Simulation summary

DFT (r2SCAN) predicts that vanadium at the Hf position in Al4Hf2NbC6 (#166) (substituted fraction x = 1/8) has a DOS near EF (about ±0.4 eV) of 0.184 states/eV per atom.

hybrid DFT (HSE06) predicts that MgYRh (#157) has a DOS near EF (about ±0.4 eV) of 0.449 states/eV per atom.